Simulation summary

BaFe2(SeO3)4 in P2/c was studied in r²SCAN+U, where its elastic constant C46 equals 5.0 GPa.
Within DFT (r2SCAN), SrIrPdGaSn in P4/nmm is found to have an elastic constant C11 of 152 GPa, an elastic constant C12 of 59.6 GPa, an elastic constant C13 of 76.8 GPa, an elastic constant C33 of 129 GPa, an elastic constant C44 of 34.5 GPa and an elastic constant C66 of 43.5 GPa.
Within r²SCAN+rVV10, Ba2Y3Te6 in C2/m is found to have an elastic constant C44 of 28.8 GPa, an elastic constant C55 of 29.5 GPa, an elastic constant C66 of 23.1 GPa, an elastic constant C15 of -14.4 GPa, an elastic constant C25 of 12.8 GPa and an elastic constant C35 of -0.9 GPa.
Within r²SCAN+rVV10, MnTeSe in P3m1 is found to have an elastic constant C11 of 84.7 GPa, an elastic constant C12 of 27.8 GPa, an elastic constant C13 of 27.6 GPa, an elastic constant C33 of 38.6 GPa, an elastic constant C44 of 11.9 GPa and an elastic constant C14 of -7.2 GPa.
Mg2MnTeO6 in R3 was studied in r²SCAN+U, where its elastic constant C11 equals 266 GPa, its elastic constant C12 equals 115 GPa, its elastic constant C13 equals 85.9 GPa, its elastic constant C33 equals 244 GPa, its elastic constant C44 equals 62.0 GPa and its elastic constant C14 equals 14.2 GPa.
Within DFT (r2SCAN), Ca2Pt4AgGa3 in P-4m2 is found to have an elastic constant C11 of 139 GPa, an elastic constant C12 of 97.1 GPa, an elastic constant C13 of 102 GPa, an elastic constant C33 of 179 GPa, an elastic constant C44 of 26.1 GPa and an elastic constant C66 of 50.1 GPa.
ScMg4Au5 in P4/mmm was studied in DFT (r2SCAN), where its elastic constant C11 equals 121 GPa, its elastic constant C12 equals 79.1 GPa, its elastic constant C13 equals 81.0 GPa, its elastic constant C33 equals 124 GPa, its elastic constant C44 equals 54.9 GPa and its elastic constant C66 equals 55.6 GPa.
GeNF in Cmc2_1 was studied in r²SCAN+rVV10 (remark: elastically unstable), where its elastic constant C44 equals 37.3 GPa, its elastic constant C55 equals 97.6 GPa and its elastic constant C66 equals -11.4 GPa.
ordered TiTe0.5Se1.5 in C2/m was studied in r²SCAN+rVV10, where its elastic constant C44 equals 38.9 GPa, its elastic constant C55 equals 23.6 GPa, its elastic constant C66 equals 15.3 GPa, its elastic constant C15 equals -7.3 GPa, its elastic constant C25 equals -2.8 GPa and its elastic constant C35 equals -22.7 GPa.
Within r²SCAN+rVV10, C10H11NO2 in P2_1 is found to have an elastic constant C11 of 18.9 GPa, an elastic constant C12 of 9.1 GPa, an elastic constant C13 of 11.5 GPa, an elastic constant C22 of 22.4 GPa, an elastic constant C23 of 10.3 GPa and an elastic constant C33 of 20.2 GPa.
TiSnO4 in Cm was studied in DFT (r2SCAN), where its elastic constant C46 equals 36.0 GPa.
Within r²SCAN+rVV10, BiAsTe3 in P2_1/m is found to have an elastic constant C11 of 43.1 GPa, an elastic constant C12 of 15.8 GPa, an elastic constant C13 of 22.4 GPa, an elastic constant C22 of 66.7 GPa, an elastic constant C23 of 19.3 GPa and an elastic constant C33 of 46.3 GPa.
Hf2FeSb in P2_1/m was studied in DFT (r2SCAN), where its elastic constant C44 equals 95.6 GPa, its elastic constant C55 equals 56.6 GPa, its elastic constant C66 equals 81.7 GPa, its elastic constant C15 equals -23.0 GPa, its elastic constant C25 equals 4.5 GPa and its elastic constant C35 equals -8.4 GPa.
SrRh2Cu in R3m was studied in DFT (r2SCAN), where its elastic constant C11 equals 217 GPa, its elastic constant C12 equals 91.2 GPa, its elastic constant C13 equals 17.7 GPa, its elastic constant C33 equals 114 GPa, its elastic constant C44 equals 11.2 GPa and its elastic constant C14 equals 6.3 GPa.
Within r²SCAN+rVV10, CoZr6Br15 in Im-3m is found to have an elastic constant C11 of 67.8 GPa, an elastic constant C12 of 16.0 GPa and an elastic constant C44 of 20.4 GPa.
CuZr4S8 in F-43m was studied in DFT (r2SCAN), where its elastic constant C11 equals 98.7 GPa, its elastic constant C12 equals 49.2 GPa and its elastic constant C44 equals 38.0 GPa.
Sc4FeIn in C2/c was studied in DFT (r2SCAN) (remark: elastically unstable), where its elastic constant C44 equals 16.4 GPa, its elastic constant C55 equals 26.6 GPa, its elastic constant C66 equals -13.5 GPa, its elastic constant C15 equals 7.5 GPa, its elastic constant C25 equals 0.3 GPa and its elastic constant C35 equals -8.9 GPa.
YAlSn2 in P4/mmm was studied in DFT (r2SCAN), where its elastic constant C11 equals 93.6 GPa, its elastic constant C12 equals 52.0 GPa, its elastic constant C13 equals 55.0 GPa, its elastic constant C33 equals 90.3 GPa, its elastic constant C44 equals 35.9 GPa and its elastic constant C66 equals 34.5 GPa.
Cu2SnSeS2 in Cmc2_1 was studied in DFT (r2SCAN), where its elastic constant C11 equals 108 GPa, its elastic constant C12 equals 50.7 GPa, its elastic constant C13 equals 41.6 GPa, its elastic constant C22 equals 108 GPa, its elastic constant C23 equals 44.6 GPa and its elastic constant C33 equals 134 GPa.
KCd4V3O12 in Cc was studied in DFT (r2SCAN), where its elastic constant C46 equals 5.0 GPa.
KCuPO4·H2O in P2_1/c was studied in DFT (r2SCAN), where its elastic constant C11 equals 53.1 GPa, its elastic constant C12 equals 23.3 GPa, its elastic constant C13 equals 16.7 GPa, its elastic constant C22 equals 61.4 GPa, its elastic constant C23 equals 31.9 GPa and its elastic constant C33 equals 45.9 GPa.
Within DFT (r2SCAN), Y2ZrGa2 in P4/mbm is found to have an elastic constant C11 of 128 GPa, an elastic constant C12 of 56.1 GPa, an elastic constant C13 of 54.7 GPa, an elastic constant C33 of 115 GPa, an elastic constant C44 of 60.1 GPa and an elastic constant C66 of 56.9 GPa.
EuHgSnS4 in Ama2 was studied in r²SCAN+rVV10, where its elastic constant C11 equals 68.1 GPa, its elastic constant C12 equals 22.5 GPa, its elastic constant C13 equals 30.3 GPa, its elastic constant C22 equals 57.7 GPa, its elastic constant C23 equals 29.1 GPa and its elastic constant C33 equals 110 GPa.
cesium periodate in Pnma was studied in DFT (r2SCAN), where its elastic constant C44 equals 4.9 GPa, its elastic constant C55 equals 8.9 GPa and its elastic constant C66 equals 9.0 GPa.
Within DFT (r2SCAN), CaYPt4 in F-43m is found to have an elastic constant C11 of 231 GPa, an elastic constant C12 of 131 GPa and an elastic constant C44 of 83.0 GPa.
Within r²SCAN+rVV10, Ta2SiTe4 in P2_1/c is found to have an elastic constant C44 of 12.8 GPa, an elastic constant C55 of 9.3 GPa, an elastic constant C66 of 72.3 GPa, an elastic constant C15 of -2.7 GPa, an elastic constant C25 of 3.2 GPa and an elastic constant C35 of -0.2 GPa.
FeH10C8O12 in P-1 was studied in r²SCAN+U+rVV10, where its elastic constant C44 equals 24.9 GPa, its elastic constant C55 equals 21.3 GPa, its elastic constant C66 equals 35.2 GPa, its elastic constant C14 equals 0.9 GPa, its elastic constant C15 equals 7.4 GPa and its elastic constant C16 equals -34.2 GPa.
Within r²SCAN+rVV10, C9H16B9NO in P-1 is found to have an elastic constant C24 of 0.5 GPa, an elastic constant C25 of -0.8 GPa, an elastic constant C26 of 0.9 GPa, an elastic constant C34 of -0.5 GPa, an elastic constant C35 of -4.8 GPa and an elastic constant C36 of -1.3 GPa.
Within DFT (r2SCAN), V6Mo5Ir in Immm is found to have an elastic constant C44 of 81.0 GPa, an elastic constant C55 of 148 GPa and an elastic constant C66 of 82.1 GPa.
Within r²SCAN+rVV10, C16H12O in P-1 is found to have an elastic constant C45 of 0.0 GPa, an elastic constant C46 of 0.1 GPa and an elastic constant C56 of -0.8 GPa.
CaCr2(P2O7)2 in P1 was studied in r²SCAN+U, where its elastic constant C45 equals -3.4 GPa, its elastic constant C46 equals 8.7 GPa and its elastic constant C56 equals -3.4 GPa.
Within DFT (r2SCAN), NaZr2(AsO4)3 in R-3c is found to have an elastic constant C11 of 162 GPa, an elastic constant C12 of 77.6 GPa, an elastic constant C13 of 50.3 GPa, an elastic constant C33 of 98.3 GPa, an elastic constant C44 of 42.9 GPa and an elastic constant C14 of -6.2 GPa.